Calculated properties

half-Heusler SnPtTi (#216), neutral Ti on the Pt site, supercell of 24 atoms | DFT-r2SCAN | total spin magnetic moment of the cell 4.001 Bohr magnetons
ordered SnTe0.25S0.75 (#221) | DFT-PBE (remark: doubtful: it includes the strain energy of another functional's geometry) | E_f -0.3 eV atom⁻¹
akimotoite (magnesium metasilicate) (#148), (11-20) facet, film thickness 4.7 Å | DFT-PBEsol | ionisation energy 6.7 eV
Co2GaAl2 (P3m1), Zn substituting for Al (6-fold site), 1 in 12 | DFT-PBEsol | ΔE_sub 1.0 eV
NiMgF4(100) surface (#65), film thickness 6.6 Å | DFT-PBE | electron affinity χ 6.4 eV
InGa3Te4, sheet | SevenNet-0 (machine-learned potential) | mixing energy relative to isostructural InTe and GaTe sheets 13.00 meV per atom
WSSe (#160), 2D form, 1 ML | DFT-r2SCAN (remark: doubtful) | electron affinity χ 3.3 eV
HgLa (#123), Cd atom occupying a Hg lattice site, +3% equibiaxial strain parallel to (001), Cd doping level 25% | DFT-PBEsol | D(E) averaged from about 0.4 eV below to about 0.4 eV above E_F 1.119 states/eV per atom